Simulation summary

| formula | symmetry | system | method | remark | result |
|---|---|---|---|---|---|
| amorphous sp²-bonded BN | - | reaction B-N + NH3 → B-NH2 + H-N of one molecule with one B-N bond, at one 1.51 Å bond picked for a low transition state and for a low product, with the attacked B bonded to 3 N, and the leaving N to 3 B at angles of 105° and 135° to the bond | r2SCAN+rVV10 | barely checked against measurements; the glass is a bond-switching model; probably about 0.2 eV too low, to judge by coupled cluster on molecules; the highest of 2 saddles | transition-state energy relative to the gas-phase molecule and pristine glass -0.64 eV |
| monoclinic HfO2 | P21/c | N on O's site next to S on O's site, charge -1, on the O site with 3 Hf at 2.04 to 2.14 Å and the O site with 4 Hf at 2.14 to 2.25 Å, atom: N with 4 Hf at 2.11 to 2.19 Å and 4 O at 2.55 to 2.71 Å, part of the defect | r²SCAN | - | net Bader charge on N in the ground state -1.69 e |
| N(CH$_3$)$_2$* + N$_2$H$_4$* → HN(CH$_3$)$_2$* + NH$_2$NH* step on the (100) surface of HfN with mixed Hf/N termination | - | - | harmonic transition-state theory on RPBE//rev-vdW-DF2 | the program warned about an electronic state; a lower minimum lies just before the saddle | log10 of the forward rate constant in s⁻¹ at 200 °C, per site at unit coverages 13.0; log10 of the forward rate constant in s⁻¹ at 300 °C, per site at unit coverages 13.1; log10 of the forward rate constant in s⁻¹ at 400 °C, per site at unit coverages 13.0 |
| gaseous BHFCl | - | name: chlorofluoroborane | ωB97M-V//ωB97X-D3(BJ) | the ion is at best metastable | B 2p weight in the excess-electron MO of the relaxed anion 57 %; B 2s weight in the excess-electron MO of the relaxed anion 13 %; Cl 3p weight in the excess-electron MO of the relaxed anion 9 %; F 2p weight in the excess-electron MO of the relaxed anion 7 %; proportion of the added electron's orbital lying outside the occupied shells of the free atoms at the optimized anion geometry 12 %; r$_{rms}$ of the extra electron's orbital in the relaxed anion 1.9 Å |